Task: estimate the PBEsol result for the band of the O-H stretch of weakly hydrogen-bonded OH bonded to Si (the lower in wavenumber of 2 such; 2 modes per cell) at the reacting site before the step O-H* + SiMe3(NC4H8) → O-SiMe2(NC4H8)* + CH4 on (101) surface of α-cristobalite SiO2 with 4.9 Q³ silanols/nm² (in-plane cell area of 1.6 nm²) (remark: not checked against measurements).
Answer: integrated IR absorption intensity per cell, polarised along the surface normal 28 km/mol

Q: What does rev-vdW-DF2 give for the band of the bend of IrH bonded to 9 Ir (the lower in wavenumber of 2 such; one mode per cell) at the reacting site after the step Pt(MeCp)Me3 → C9H15Pt* + H* (Pt(MeCp)Me3 dissociates at a C-H bond of the ring's methyl) on Ir(111), with a quarter layer of O in fcc hollows (2×2) (1.0 nm² cell) (remark: not checked against measurements; the product may have lower forms)?
A: The integrated IR absorption intensity per cell, polarised along the surface normal is 0.0 km/mol.

Task: estimate the PBEsol result for the band of the wag of BH2 bonded to two Ge (one mode per cell) at the reacting site after the step B2H6(g) → BH3* + BH3(g) (at the two atoms of one dimer (bare Ge and bare Ge)) on Si(001)-2×1 surface with an Ge top layer, H-covered apart from the reacting site (in-plane cell area of 2.4 nm²) (remark: not checked against measurements; the product may have lower forms).
Answer: integrated IR absorption intensity per cell, polarised along the surface normal 0.7 km/mol

Q: What does PBEsol give for the band of the rock of CH3 bonded to C (mixed with the twist of CH2 bonded to C and S; the higher in wavenumber of 2 such; one mode per cell) at the reacting site after the step EtSH → SEt* + H* (EtSH dissociates at a bond to H) on bare Mo(110) (1.1 nm² cell) (remark: not checked against measurements; the product may have lower forms)?
A: The integrated IR absorption intensity per cell, polarised along the surface normal is 0.1 km/mol.

Task: estimate the r²SCAN+rVV10 result for the band of the bend of OH bonded to two Hf (the 3rd highest in wavenumber of 3 such; 3 modes per cell) at the reacting site before the step O-H* + MoO2Cl2 → O-MoO2Cl* + HCl on hydroxylated monoclinic HfO2(001), with 7.6 bridging OH per nm² (1.1 nm² cell) (remark: not checked against measurements; less sure, as it couples to atoms that were held).
Answer: integrated IR absorption intensity per cell, polarised along the surface normal 61 km/mol

Q: What does PBEsol give for the band of the bend of OH bonded to three Ti (4 modes per cell) at the reacting site after the step O-H* + MoO2Cl2 → O-MoO2Cl* + HCl on TiN(111), with a full layer of O in the places of the next N, and H on one O in three (0.9 nm² cell) (remark: not checked against measurements; an idealized termination; the product may have lower forms)?
A: The integrated IR absorption intensity per cell, polarised along the surface normal is 17 km/mol.

Q: What does PBEsol give for the band of the N-H stretch of hydrogen-bonded NH bonded to two Si (one mode per cell) at the reacting site after the step O-H* + HfCl4 → O-HfCl3* + HCl on OH/NH-terminated β-Si3N4(0001) (6.0 OH nm⁻², 6.0 NH nm⁻²) (in-plane cell area of 1.5 nm²) (remark: not checked against measurements; the product may have lower forms)?
A: The integrated IR absorption intensity per cell, polarised along the surface normal is 21 km/mol.

Task: estimate the r²SCAN+rVV10 result for the band of the O-H stretch of OH bonded to two Al (one mode per cell) at the reacting site after the step O-SiMe3* + Al2Me6 → O-Al2Me5* + SiMe4 (earlier: SiMe3(NMe2) binds at O-H and loses NMe2 as HNMe2) on OH-terminated α-Al2O3(0001) with 15.3 bridging OH nm⁻² (in-plane cell area of 1.4 nm²) (remark: not checked against measurements; the product may have lower forms).
Answer: integrated IR absorption intensity per cell, polarised along the surface normal 5.9 km/mol

Q: What does r²SCAN+rVV10 give for the band of the in-plane vibration of H bonded to three Cu (the lower in wavenumber of 2 such; one mode per cell) at the reacting site after the step aniline → NHPh* + H* (aniline dissociates at a bond to H) on bare Cu(111) surface (in-plane cell area of 0.9 nm²) (remark: not checked against measurements; the product may have lower forms)?
A: The integrated IR absorption intensity per cell, polarised along the surface normal is 0.1 km/mol.

Q: What does r²SCAN+rVV10 give for the band of the antisymmetric deformation of SiH3 bonded to O (the lower in wavenumber of 2 such; one mode per cell) at the reacting site before the step O-SiH3* + H2O → O-SiH2(OH)* + H2 (earlier: SiH3(NiPr2) binds at O-H and loses NiPr2 as HNiPr2) on amorphous InGaZnO4 with 6.9 OH/nm² (in-plane cell area of 1.2 nm²) (remark: not checked against measurements; one small patch, and a learned potential made the glass)?
A: The integrated IR absorption intensity per cell, polarised along the surface normal is 1.7 km/mol.

Task: estimate the rev-vdW-DF2 result for the band of the umbrella of CH3 bonded to Si (3 modes per cell) at the reacting site before the step SiMe3* → SiMe2* + Me* (earlier: SiMe3(NMe2) dissociates at its bond to NMe2) on bare Al(111) surface (in-plane cell area of 1.1 nm²) (remark: not checked against measurements).
Answer: integrated IR absorption intensity per cell, polarised along the surface normal 4.8 km/mol

Task: estimate the rev-vdW-DF2 result for the band of the rock of CH3 bonded to C (mixed with the rock of CH2 bonded to C and N; the 2nd highest in wavenumber of 3 such; one mode per cell) at the reacting site after the step Ge-H* + Hf(NEtMe)4 → Ge-Hf(NEtMe)3* + HNEtMe on 2×1-reconstructed (100) face of germanium with one hydrogen atom chemisorbed on every dimer atom (in-plane cell area of 1.3 nm²) (remark: not checked against measurements; the product may have lower forms).
Answer: integrated IR absorption intensity per cell, polarised along the surface normal 0.3 km/mol

Task: estimate the rev-vdW-DF2 result for the band of the in-plane vibration of H bonded to three Ru (the lower in wavenumber of 2 such; 3 modes per cell) at the reacting site before the step SiH2* → SiH* + H* (earlier: SiH4 dissociates at its bond to H, then the fragment gives H to the face) on bare Ru(0001) (1.0 nm² cell) (remark: not checked against measurements; one H had left the Si atom beforehand, which the equation doesn't show).
Answer: integrated IR absorption intensity per cell, polarised along the surface normal 0.0 km/mol

Task: estimate the PBEsol result for the band of the symmetric Ti-F stretch of F bonded to two Ti (mixed with the motion of the slab's own bonds; 6 modes per cell) on fluorinated rutile TiO2(110), with 5.2 terminal F and 5.2 bridging F per nm² (in-plane cell area of 1.1 nm²) (remark: not checked against measurements; one of several forms of this termination; less sure, as it couples to atoms that were held; rough, from few k-points).
Answer: total in-plane IR intensity per cell (both components added) 2.0 km/mol

Task: estimate the PBEsol result for the band of the antisymmetric N-H stretch of weakly hydrogen-bonded NH2 bonded to Hf (one mode per cell) at the reacting site before the step N-H* + N-Hf(NH2)3* → (N)2Hf(NH2)2* + NH3 (earlier: HfCl4 binds at N-H and loses Cl as HCl, then NH3 replaces the grafted group's Cl with NH2, releasing HCl (three times)) on AlN(10-10), with one NH2 on each top Al and one H on each top N (0.9 nm² cell) (remark: not checked against measurements; another conformer than in r2SCAN+rVV10; rough, from few k-points).
Answer: total in-plane IR intensity per cell (both components added) 39 km/mol

Q: What does PBEsol give for the band of the antisymmetric stretch of H bonded to B and Si (mixed with the symmetric stretch of H bonded to B and Si; one mode per cell) at the reacting site after the step B2H6(g) → BH3* + BH3(g) (at the two atoms of one dimer (bare Si and bare Si)) on Si0.25Ge0.75(001) slab with 2×1 reconstruction and H passivation of the remaining surface sites (in-plane cell area of 2.5 nm²) (remark: not checked against measurements; the product may have lower forms; rough, from few k-points)?
A: The total in-plane IR intensity per cell (both components added) is 91 km/mol.